First-principles data

| Crystal | Space group | Method | Remark | Result |
|---|---|---|---|---|
| Nb2VS4 | P21/m | r²SCAN | - | largest atomic moment 1.69 μB; magnetisation 0.00 T; size of the spin polarisation at Fermi level 0.00 %; lead of parallel spins over the best other order -80 meV per magnetic atom |
| tetragonal Pb15GdPS15 | I4mm | r2SCAN+rVV10 | the magnetic order is undecided | largest atomic moment 6.97 μB; magnetisation 0.10 T; lead of parallel spins over the best other order -2 meV per magnetic atom |
| monoclinic Ni4VW3O16 | C2 | r²SCAN | the magnetic order is undecided | largest atomic moment 1.63 μB; magnetisation 0.05 T; lead of parallel spins over the best other order -2 meV per magnetic atom |
| cubic Cu3Mn2Ta2O12 | Pn-3 | r2SCAN+U | - | largest atomic moment 2.58 μB; magnetisation 0.18 T; lead of parallel spins over the best other order -69.3 meV per magnetic atom |